{"formula": "Sn8NbTa3", "sg": "P422, #89", "xc": "PET-OMat-S (machine-learned potential)", "transverse speed of sound in a polycrystal [km/s]": 2.056, "elastic Debye temperature [K]": 240.7}
{"formula": "SrBaSbI(11-20)", "sg": "R3m, #160", "case": "9.8 Å thick", "xc": "hybrid DFT (HSE06)", "computed smallest direct gap [eV]": 1.663}
{"formula": "HgRbBr3(001)", "sg": "C2/m, #12", "case": "10.2 Å thick", "xc": "MS0", "remark": "doubtful: it includes the strain energy of another functional's geometry", "surface energy [J/m2]": 0.07}
{"formula": "Ni2Pd9Mn", "sg": "P4/mmm, #123", "case": "neutral Mn on the Pd site (Mn_Pd) (site 1 of 4), 48 atoms per supercell, pure elements as reference", "xc": "DFT (PBEsol)", "defect formation energy [eV]": 0.20}
{"formula": "NiCrZnO4", "sg": "Imma, #74", "case": "N on the O site (N_O) (next to 1 Cr, 2 Ni and 1 Zn), 1 in every 16 substituted", "xc": "DFT (PBEsol)", "density of states within about 0.4 eV of the Fermi level [states/eV per atom]": 0.396, "spin polarisation near the Fermi level [%]": 90.16, "net spin moment of the cell [μB]": 15, "largest spin moment on one atom [μB]": 2.203}
{"formula": "Al8CuAgW2", "sg": "P312, #149", "case": "neutral vacant W site (Va_W) (next to 9 Al and 3 Cu), periodic cell with 36 atoms", "xc": "vdW-DF2", "density of states within about 0.4 eV of the Fermi level [states/eV per atom]": 0.478}
{"formula": "NbNa3S2Se2", "sg": "Fmm2, #42", "case": "neutral Se on the Nb site (Se_Nb), periodic cell with 32 atoms", "xc": "DFT (r2SCAN)", "net spin moment of the cell [μB]": 1, "largest spin moment on one atom [μB]": 0.285}
{"formula": "Rh9Y2Ca", "sg": "C2/m, #12", "case": "neutral vacant Rh site (Va_Rh) (site 1 of 3), periodic cell with 36 atoms", "xc": "r2SCAN+D3(BJ)-ATM", "density of states within about 0.4 eV of the Fermi level [states/eV per atom]": 0.935}
{"formula": "PtZrSSe3", "sg": "Pm, #6", "case": "2D sheet, 3-layer slab", "xc": "r2SCAN+D3(BJ)-ATM", "cleavage energy [J/m2]": 0.33}
{"formula": "AlGaIn2S6", "sg": "C2/c, #15", "xc": "DFT (PBEsol)", "transverse speed of sound in a polycrystal [km/s]": 2.108, "elastic Debye temperature [K]": 247.6}
{"formula": "ZnRh5", "case": "(101) surface slab, t_film ≈ 10 Å, surface ∥ parent {331}_cubic, outermost Rh → Ir", "xc": "hybrid DFT (HSE06)", "density of states within about 0.2 eV of the Fermi level [states/eV per atom]": 0.799}
{"formula": "Al3GaAs2P2", "sg": "Pm, #6", "case": "neutral vacant Ga site (Va_Ga), periodic cell with 32 atoms", "xc": "DFT (r2SCAN)", "net spin moment of the cell [μB]": 3.002, "largest spin moment on one atom [μB]": 0.293}